Computed values

Crystal, Case, Functional, Remark, Result
the gas-phase oxidative addition Ru(C6H6) + HCl → RuH(C6H6)Cl, -, ωB97M-V//ωB97X-D3(BJ) (ωB97X-V for some structures), this method missed its lab check on transition metals' reaction enthalpies, H(products) − H(reactants) at 298 K -218.2 kJ mol⁻¹; Gibbs free energy of the products relative to the reactants at 100 °C and 1 bar -168.6 kJ mol⁻¹; Gibbs free energy of the products relative to the reactants at 200 °C and 1 bar -154.7 kJ mol⁻¹; Gibbs free energy of the products relative to the reactants at 300 °C and 1 bar -140.7 kJ mol⁻¹; Gibbs free energy of the products relative to the reactants at 400 °C and 1 bar -126.8 kJ mol⁻¹
gas-phase reaction Hf(CH3O)(MeCp)2(CH3) + Si(NH2)4 → Hf(NHSi(NH2)3)(CH3O)(MeCp)(CH3) + MeCpH, second reactant: a molecular model of an amino group; surface modeled: silicon nitride; MeCpH: 1-methylcyclopentadiene, r²SCAN-D4//ωB97X-D3(BJ), "not checked against measurements; the new group bends back onto the metal, which a surface may not allow", H(products) − H(reactants) at 298 K 31.3 kJ mol⁻¹
gas-phase reaction SeH(SiMe3) → Se + SiHMe3, -, CCSD(T)//PBE0-D3(BJ), not checked against measurements, "molar enthalpy of reaction, Δ_rH_m, at 298 K 262.1 kJ mol⁻¹"
gas-phase reaction B(nPr)Cl2 → BHCl2 + propene, -, ωB97M-V//PBE0-D3(BJ), not checked against measurements, "molar enthalpy of reaction, Δ_rH_m, at 298 K 134.7 kJ mol⁻¹; Gibbs free energy of reaction at 298 K and 1 bar 86 kJ mol⁻¹; Gibbs free energy of reaction at 500 K and 1 bar 51 kJ mol⁻¹; Gibbs free energy of reaction at 700 K and 1 bar 17 kJ mol⁻¹"
gas-phase reaction WOBr → WO + Br, -, optB88-vdW//PBE0-D3(BJ), not checked against measurements; spin-orbit coupling is treated only roughly; a ground state's spin is unsure, 298 K enthalpy of reaction 371.6 kJ mol⁻¹
gas-phase protolysis Pt(acac)2 + HCOOH → Pt(HCOO)(acac) + Hacac, "Hacac: acetylacetone (enol), acac: acetylacetonate", PBE0-D3(BJ)//ωB97X-D3(BJ), the same calculation in ωB97M-V missed its lab check on transition metals' reaction enthalpies, H(products) − H(reactants) at 298 K 58.4 kJ mol⁻¹
gas-phase reaction cyclo[CH(CH2CH3)CH2CH2CH2CH2CH2] → cyclo[CH2CH2CH2CH2CH2CH] + C2H5, -, r²SCAN-D4//PBE0-D3(BJ), -, 298 K enthalpy of reaction 321.6 kJ mol⁻¹
the gas-phase insertion RhCl(PF3)2 + SiH2 → Rh(SiH2Cl)(PF3)2, -, ωB97M-V//ωB97X-D3(BJ), this method missed its lab check on transition metals' reaction enthalpies, H(products) − H(reactants) at 298 K -283.6 kJ mol⁻¹; Gibbs free energy of the products relative to the reactants at 100 °C and 1 bar -224.3 kJ mol⁻¹; Gibbs free energy of the products relative to the reactants at 200 °C and 1 bar -207.9 kJ mol⁻¹; Gibbs free energy of the products relative to the reactants at 300 °C and 1 bar -191.5 kJ mol⁻¹; Gibbs free energy of the products relative to the reactants at 400 °C and 1 bar -175.3 kJ mol⁻¹
the gas-phase insertion HfCl4 + SiCl2 → Hf(SiCl3)Cl3, -, CCSD(T)//ωB97X-D3(BJ), the same calculation in ωB97M-V missed its lab check on transition metals' reaction enthalpies; the bond is only partly broken in the product, H(products) − H(reactants) at 298 K -35.9 kJ mol⁻¹
gas-phase reaction WCl3 → WCl2 + Cl, -, rev-vdW-DF2//PBE0-D3(BJ), a ground state's spin is unsure, 298 K enthalpy of reaction 444.1 kJ mol⁻¹
gas-phase reaction Al(CH3CH(CH2)CH3)Br2 → Al(CH3CH(CH2)CH3)Br + Br, -, RPBE//PBE0-D3(BJ), not checked against measurements, 298 K enthalpy of reaction 381.5 kJ mol⁻¹
gas-phase reaction TeH(OEt) → TeH2 + MeCHO, -, ωB97M(2)//PBE0-D3(BJ), not checked against measurements, "molar enthalpy of reaction, Δ_rH_m, at 298 K 2.0 kJ mol⁻¹"